{"compound": "Si(100)-(2×1) with one Br on each dimer atom and adsorbed OH", "system": "coverage 0.85 per nm², intact", "method": "r2SCAN+rVV10", "remark": "a bond of the surface opens", "closest bonding distance of adsorbate O to surface Si [Å]": 1.64, "O-H(ads)···Br hydrogen bond length (shortest, H···Br) [Å]": 2.26, "largest change in d(O–H) from the free to the adsorbed molecule [Å]": -0.003}
{"compound": "Si dangling bond (backed by three O) with added OH near the interface of SiO2 on Si(001) (model 2)", "system": "2.6 Å into the amorphous SiO2 from interface 1", "method": "r2SCAN", "remark": "one site in one model; its depth differs with its charge; this method missed its lab check", "O–H interatomic distance, q = 0 [Å]": 0.964, "ν̃_harm(O-H), charge state 0 [cm^-1]": 3744, "anharmonic ν̃(O–H) stretch, charge state 0 [cm^-1]": 3546, "harmonic ω(O-D) at charge state 0 [cm^-1]": 2726, "anharmonic O-deuterium stretching vibrational frequency in the 0 charge state [cm^-1]": 2621}
{"compound": "4H-silicon carbide", "system": "Si antisite on the C site neighboring a vanadium dopant on a Si site, in its lowest form at each charge", "method": "HSE06", "remark": "not checked against measurements", "CTL (0/-1) referenced to the valence band edge, cell volume changed hydrostatically by -1.5% [eV]": 2.271, "CTL (0/-1) referenced to the valence band edge, cell volume changed hydrostatically by +1.5% [eV]": 2.196, "CTL (0/-1) referenced to the valence band edge, -2% in-plane biaxial strain on (001) [eV]": 2.202, "CTL (0/-1) referenced to the valence band edge, +2% in-plane biaxial strain on (001) [eV]": 2.074, "ε(0/-1) − E_VBM for the lowest-energy orientation under [100] uniaxial stress at -1% strain [eV]": 2.178, "ε(0/-1) − E_VBM for the lowest-energy orientation under [100] uniaxial stress at +1% strain [eV]": 2.185}
{"compound": "pristine (111) facet of Al", "system": "ordered monolayer of the phosphonic acid C10H6F17O3P (R-PO(OH)2 → RPO3* + H2, R = 1H,1H,2H,2H-perfluorodecyl), 2.9 molecules per nm², 1 per cell", "method": "r2SCAN+rVV10 on rev-vdW-DF2 geometries", "remark": "not checked against measurements; a thicker slab binds a little more weakly", "reaction energy per molecule relative to the uncoated surface and gas-phase molecules (negative = favorable) [eV]": -4.16}
{"compound": "Hf₂Si₂O₅N₂ with an amorphous structure", "system": "one H2O molecule, at one cell's bottleneck, centred 1.69 Å from the nearest atom of the undisturbed glass, closest contact H to O 1.40 Å, at the transition state", "method": "r2SCAN+rVV10", "remark": "a learned potential made the glass; bonds of the glass change; for the intact gas, which may also react with the glass; the gas reacts beyond the saddle; a lower path may be missing", "net AIM charge on the molecule [e]": -0.10, "longest molecular bond length [Å]": 1.057, "greatest distance moved by any atom of the glass [Å]": 1.04, "energy cost of deforming the glass [eV]": 3.55, "residual network strain energy once the penetrant is removed [eV]": 0.49}
{"compound": "cleavage of the scandium-nitrogen (Sc-N) bond of the ScN model cluster ScCl₂(H₂O)-NHSc(OH)₂(H₂O) by H₂O₂ in water, the O-O bond of H₂O₂ remaining whole", "system": "3 further explicit waters, etchant at 1 mol/L, a path on which the metal first binds the new group", "method": "ωB97M-V/SMD//B3LYP-D4", "remark": "this method missed its lab check; includes the metal's uptake of water; the metal may hold too few waters; forms with a further bridge, which can be much lower, were left out", "Gibbs energy change ΔG for forming the prereaction complex from the separated reactants at 25 °C [kJ mol⁻¹]": -86.0, "relative Gibbs energy of TS1 (Sc-O formation, 25 °C, separated reactants taken as zero) [kJ mol⁻¹]": -71.9, "ΔG of the first intermediate (bond unbroken, new non-aqua ligand on the metal) vs. separated reactants at 25 °C [kJ mol⁻¹]": -104.0, "G_rel of intermediate 2 after coordination of a new non-water ligand to the metal and before bond cleavage (25 °C, reference: separated reactants) [kJ mol⁻¹]": -112.3, "ΔG(separated reactants → product complex) at 25 °C [kJ mol⁻¹]": -175.8}
{"compound": "ordered Hf₀.₅Zr₀.₅O₂", "space_group": "Pc", "system": "Sc–vacancy defect pair (ScHf–VO), on the O site with 2 Hf + 1 Zr neighbours at a mean 2.11 Å, net spin 1 μB at charge 0 and 0 μB at charge -1, in a metastable form at charge -1", "method": "HSE06", "remark": "such values missed their lab check", "energy released on relaxing charge state 0 from the equilibrium geometry of charge state -1 to its own [eV]": 0.92, "HR factor, q = 0, starting at the q = -1 geometry": 24, "ħΩ (charge 0, 0/-1 configuration coordinate) [meV]": 31, "energy released on relaxing charge state -1 from the equilibrium geometry of charge state 0 to its own [eV]": 0.83, "HR factor, q = -1, starting at the q = 0 geometry": 22, "ħΩ (charge -1, 0/-1 configuration coordinate) [meV]": 30}
{"compound": "cubic SiC (3C, F-43m) doped with 7.6×10²⁰ cm⁻³ Mg (1.56% of the Si sites)", "system": "periodic array of neutral dopants, at the undoped r2SCAN lattice, no spin-orbit coupling", "method": "r2SCAN", "remark": "not checked against measurements; the valence band edge is ill-defined", "calculated mean position of the second-lowest minority-spin-channel impurity band within the gap with respect to the valence-band top [eV]": 0.54, "calculated band bottom of the second-lowest minority spin impurity band in the band gap above the valence band maximum [eV]": 0.47, "calculated top of the second-lowest minority-spin impurity band in the gap above the valence band edge [eV]": 0.60, "filling of the second-lowest minority-spin dopant-induced band in the gap [%]": 3, "Mg share of the second-lowest minority-spin impurity band in the gap [%]": 5, "contribution of the neighbors of Mg to the second-lowest minority-spin impurity band in the gap [%]": 43}
{"compound": "hydroxylated monoclinic HfO2(001), with 7.6 bridging OH per nm², after adding 7.6 HF per nm²", "system": "one impact of a neutral 25 eV Ar atom, incident along the normal, aimed at a point 0.1 Å from the highest Hf atom, on a line that passes 0.70 Å from F at the top and 1.99 Å from H at the top, slab at 0 K", "method": "r2SCAN molecular dynamics", "remark": "the total energy wasn't well conserved; one trajectory, not a mean", "kinetic energy of all atoms neither sputtered nor reflected at the end of the run (450 fs) [eV]": 4.71, "ΔE_pot(t_end = 450 fs) [eV]": 7.62, "cumulative energy removed by heat-bath damping at the end of the run (t = 450 fs) [eV]": 8.29}
{"compound": "clean zincblende ZnS(110)", "system": "etch step *ZnBr + HBr(g) → *ZnBr-Br + H (on 1 S), where Br is shared with Zn (HBr splitting its H-Br bond; once the site has reacted with 1 HBr), 1.22 nm² cell", "method": "r2SCAN+rVV10", "remark": "the saddle covers only a later part of the step", "TS Bader partial charge on the reacting Zn atom [e]": 1.01, "TS Bader partial charge on the reacting S atom [e]": -0.48, "TS Bader partial charge on the reacting Br atom [e]": -0.62, "TS Bader partial charge on the reacting H atom [e]": 0.06}
{"compound": "(011)-twinned MnP-type NiSi with Si replaced by Zn at the twin boundary", "system": "1.51 solute atoms per nm²", "method": "PBEsol", "remark": "not checked against measurements; the solute's site lies off the boundary plane", "segregation energy relative to the equivalent site in bulk NiSi (negative if bound), most stable site [eV]": 0.09}
{"compound": "H-decorated O vacancy near the interface of amorphous Al₂O₃ on amorphous SiO₂", "system": "0.5 Å into the amorphous SiO2 from interface 1", "method": "r2SCAN", "remark": "one site in one model; the defect moves or rebonds away from this site; includes a wider rearrangement of the stack; not checked against measurements", "hydrogen binding energy (positive when bound, relative to the free atom) for a charge-conserving reaction at q = 0 [eV]": 1.47, "hydrogen binding energy (positive when bound, relative to the free atom) for a charge-conserving reaction at q = -1 [eV]": 4.07}
{"compound": "Al₂SSe₂ quintuple layer of α-In₂Se₃ type (Se-Al-S-Al-Se from the top)", "system": "uniform polarization reversal at fixed lattice, starting with the fourfold metal below and sixfold above, s is the path length over all atoms", "method": "r2SCAN+rVV10", "remark": "not checked against measurements", "electrostatic potential difference at s = 0.29 Å (top vacuum minus bottom vacuum) [V]": -2.07, "electrostatic potential difference at s = 0.57 Å (top vacuum minus bottom vacuum) [V]": -1.95, "electrostatic potential difference at s = 0.86 Å (top vacuum minus bottom vacuum) [V]": -1.73, "electrostatic potential difference at s = 1.15 Å (top vacuum minus bottom vacuum) [V]": -1.39, "electrostatic potential difference at s = 1.44 Å (top vacuum minus bottom vacuum) [V]": -0.94, "electrostatic potential difference at s = 1.69 Å (top vacuum minus bottom vacuum) [V]": -0.52}
{"compound": "an extra La atom in hydrogenated amorphous silicon nitride (SiN:H) with 20% H", "system": "charge +1, mean over cells", "method": "r2SCAN", "remark": "the glass is a bond-switching model", "strain energy of the amorphous host at the migration saddle point [eV]": 6.55}
{"compound": "Hacac adsorbed on Al/Cu-terminated η2-CuAl(001) (axes b < c < a)", "system": "Hacac: acetylacetone (enol)", "method": "rev-vdW-DF2", "remark": "this method missed its lab check on binding energies", "G_ads (harmonic), 10 Pa, 200 °C [eV]": -0.88, "G_ads (harmonic), 10 Pa, 300 °C [eV]": -0.57, "G_ads (harmonic), 10 Pa, 400 °C [eV]": -0.26}
{"compound": "bare Pt(111)", "system": "ordered monolayer of the phosphonic acid C10H6F17O3P (R-PO(OH)2 → RPO3H* + ½ H2, R = 1H,1H,2H,2H-perfluorodecyl), 2.5 molecules per nm², 1 per cell", "method": "rev-vdW-DF2", "remark": "this kind of calculation missed its lab check; such tilts were far too large", "chain tilt with respect to the substrate normal [degrees]": 55}
{"compound": "Mg monomer on monolayer MoSe₂", "method": "r2SCAN+rVV10", "shortest distance to an Se atom at the transition state of the lowest-barrier hop [Å]": 2.92, "height above the topmost atom of the clean surface at the saddle point of the lowest-barrier hop [Å]": 2.42, "Bader charge in the transition state (TS) of the easiest hop [e]": 0.55, "adatom spin moment magnitude (Hirshfeld) at the lowest-barrier hopping saddle point [Bohr magnetons]": 0.00}
{"compound": "amorphous InGaZnO₄ generated with a cooling rate of 3 K/ps", "system": "Ga atom (bonded to 4 O; 3.95 Å from the defect) at an O vacancy with one H 2.4 Å away (charge -1; as H on metal; the missing O was bonded to 2 Ga and 1 Zn; the metals nearest to the vacant site are Zn at 1.4 Å, Ga at 1.4 Å, Ga at 2.0 Å, Zn at 3.4 Å and Zn at 3.7 Å)", "method": "HSE06 on r2SCAN geometries", "remark": "such values missed their lab check; a learned potential made the glass; it may ionize in a larger cell; metals trap two of the electrons, and in HSE06 such forms are almost never as stable as charge +1", "⁷¹Ga quadrupole coupling constant (C_Q) [MHz]": -9.3}
{"compound": "cubic zinc-blende Zn₀.₆₇Mg₀.₃₃O with 4.17% of the cations substituted by Sr", "system": "stress-free, one quasi-random Zn30Mg16Sr2O48 cell", "method": "r2SCAN+rVV10", "remark": "not checked against measurements", "unit-cell dimension a [Å]": 4.578}
{"compound": "an SnS-type monolayer of Sn2SeTe (Sn and Se above, Sn and Te below)", "system": "in a form with no polar shift, on the polar form's lattice", "method": "HSE06 on r2SCAN+rVV10 geometries", "remark": "not checked against measurements", "total energy minus that of the polar form [meV per 4-atom cell]": 97.79}
{"compound": "gaseous Se(CF3)2", "system": "name: bis(trifluoromethyl)selenium", "method": "binary-encounter-Bethe (BEB) theory on G0W0 levels//ωB97X-D3(BJ)", "remark": "this method missed its lab check", "total electron ionization (EI) cross-section maximum [Å²]": 13.2}
{"compound": "pristine copper (111) substrate", "system": "surface Cu atom (bonded to 9 Cu, and to Si of the adsorbate; level with the adsorbate-free surface's top heavy atom; Cu-Cu 2.49 to 2.59 Å, Cu-adsorbate Si 2.27 Å; one of 2 alike) beside intact adsorbed SiF2, coverage 1.14 per nm²", "method": "PBEsol ΔSCF on r2SCAN+rVV10 geometries", "remark": "its lab check passed, but had no case like this", "Cu 2p3/2 binding energy (referenced to the Fermi level, calibrated to one measured line) [eV]": 933.19, "copper 2p3/2 core-electron binding energy shift (ΔCEBE) from the same level in the substrate [eV]": 0.38}
{"compound": "gaseous NiCl2(cod)", "system": "name: dichloro(1,5-cyclooctadiene)nickel", "method": "G0W0@ωB97X-D3(BJ)//ωB97X-D3(BJ)", "remark": "not checked against measurements", "E_B of occupied level 37 (numbered from the HOMO, degenerate levels grouped) [eV]": 20.6, "E_B of occupied level 38 (numbered from the HOMO, degenerate levels grouped) [eV]": 22.6, "E_B of occupied level 39 (numbered from the HOMO, degenerate levels grouped) [eV]": 23.1, "E_B of occupied level 40 (numbered from the HOMO, degenerate levels grouped) [eV]": 23.3, "E_B of occupied level 41 (numbered from the HOMO, degenerate levels grouped) [eV]": 25.4, "E_B of occupied level 42 (numbered from the HOMO, degenerate levels grouped) [eV]": 25.7}
{"compound": "the reaction Hf(MeCp)(NH)* → Hf(MeCp)* + NH* on Hf/N-terminated HfN(100)", "method": "harmonic transition-state theory on r2SCAN+rVV10//rev-vdW-DF2", "remark": "the same calculation in rev-vdW-DF2 missed its lab check on barriers", "log10(k_f/s⁻¹) at 200 °C": -13.0, "log10(k_f/s⁻¹) at 300 °C": -8.5, "log10(k_f/s⁻¹) at 400 °C": -5.4, "300 °C reverse rate constant per site at unit coverages, log10(k/s⁻¹)": 8.0}
{"compound": "Co(CO)₃(NO) on the Al/Co-terminated (110) surface of CoAl at an initial CH₃CH(CH₂)CH₃ coverage of 2.2 nm⁻²", "system": "0.91 nm² cell", "method": "r2SCAN+rVV10//rev-vdW-DF2", "remark": "the same calculation in rev-vdW-DF2 missed its lab check on clean surfaces; an adsorbed state may be short-lived; it may split as it lands; the slab's lower magnetic state isn't used", "E_ads (negative if bound) [eV]": -3.37}
{"compound": "CH₃CH₂OH* dissociation to CH₃CHOH* and H* on Ru(0001) with 1.9 preadsorbed methylcyclopentadienyl groups per nm²", "system": "1.59 nm² cell", "method": "rev-vdW-DF2", "remark": "not checked against measurements", "reaction energy for separately adsorbed reactants and products [eV]": -0.21}
{"compound": "amorphous 1:1:2 indium-gallium-zinc oxide", "system": "O atom (bonded to 1 In, 1 Ga and 2 Zn; 2.91 Å from the defect) at an O vacancy holding one H (charge +1; as H on metal; the missing O was bonded to 2 Ga and 1 Zn; nearest metals Ga at 1.7 Å, Zn at 2.1 Å, Ga at 2.4 Å, Zn at 3.5 Å and Zn at 3.6 Å)", "method": "LAK on r2SCAN geometries", "remark": "such values missed their lab check; a learned potential made the glass", "¹⁷O C_Q [MHz]": 3.05}
{"compound": "alpha-aluminum oxide", "system": "Ge–Mg defect pair (GeAl–MgAl), charge -1, spin 1/2, about C3 symmetry, nucleus: Mg with 6 O at 1.95 to 2.11 Å, part of the defect, 2.72 Å from the atom with the most spin", "method": "DD-PBE0 on HSE06 geometries", "remark": "this charge is never the stable one", "magnesium-25 quadrupole coupling constant eQV_zz/h [MHz]": 5.45, "atomic spin population (Voronoi partitioning) [electrons]": -0.001}
{"compound": "Pt_1 on Zr(0001)", "method": "r2SCAN+rVV10", "remark": "this method missed its lab check on metal adatoms; the slab's magnetism may be an artefact", "adsorption energy referenced to the isolated gas-phase atom (negative if bound) [eV]": -7.530}
{"compound": "homogeneous gas reaction in which TaI₅ and TiCl₄ swap ligands to yield TaClI₄ and TiCl₃I", "method": "transition-state theory with Eckart tunneling on ωB97M-V//ωB97X-D3(BJ)", "remark": "not checked against measurements; overstated, as the saddle lies below the reactants", "base-10 logarithm of the limiting high-pressure rate constant k_∞ in cm³ molecule⁻¹ s⁻¹ at 100 °C": -13.9, "base-10 logarithm of the limiting high-pressure rate constant k_∞ in cm³ molecule⁻¹ s⁻¹ at 200 °C": -14.3, "base-10 logarithm of the limiting high-pressure rate constant k_∞ in cm³ molecule⁻¹ s⁻¹ at 300 °C": -14.5, "base-10 logarithm of the limiting high-pressure rate constant k_∞ in cm³ molecule⁻¹ s⁻¹ at 400 °C": -14.7}
{"compound": "Ga-Zn-O in the amorphous phase (Ga:Zn at. ratio 2:1)", "system": "O atom (bonded to 2 Ga and 1 Zn at 1.84 to 1.91 Å), defect-free, quenched sample 8", "method": "r2SCAN", "remark": "such values missed their lab check; a learned potential made the glass", "¹⁷O C_Q [MHz]": 5.01, "asymmetry parameter η of the electric field gradient tensor": 0.66}
{"compound": "extra Ti atom in amorphous fluorosilicate glass (SiOF) with 7% F", "system": "charge +3, Fermi level at mid-gap, mean over cells' lowest sites", "method": "HSE06 on r2SCAN geometries", "remark": "not checked against measurements; the glass is a bond-switching model", "formation energy with μ_Ti set to the energy of an isolated Ti atom [eV]": -0.78}